First-principles data

When Ga2Al3O8 (space group C2/m) is calculated with r2SCAN meta-GGA, the rms vibrational amplitude of gallium along a single axis at T = 298 K is 0.063 angstrom, the rms vibrational amplitude of aluminum along a single axis at T = 298 K is 0.063 angstrom and the rms vibrational amplitude of oxygen along a single axis at T = 298 K is 0.069 angstrom.

We ran HSE06 + spin-orbit coupling on p-type conduction in trigonal InSiTe$_{3}$ (space group P-31m, #162) and found that its S (900 K, doping 1e+18 cm⁻³) is 287 μV K⁻¹, its S (900 K, doping 1e+19 cm⁻³) is 459 μV K⁻¹, its S (900 K, doping 1e+20 cm⁻³) is 284 μV K⁻¹ and its S (900 K, doping 1e+21 cm⁻³) is 135 μV K⁻¹.